Simulation summary

We ran DD-PBE0 on HSE06 geometries on the complex formed by a B-on-Ga substitution and a Ga-site vacancy (B(Ga)–V(Ga)) in cubic GaAs (charge -2, spin 1/2, about Cs symmetry, nucleus: As with 4 Ga at 2.45 to 2.48 Å, 3.97 Å from the atom with the most spin, mean of 2 alike) and found that its quadrupole coupling eQVzz/h of ⁷⁵As is 9.37 MHz and its net spin on the atom (in its Voronoi cell) is 0.043 electrons.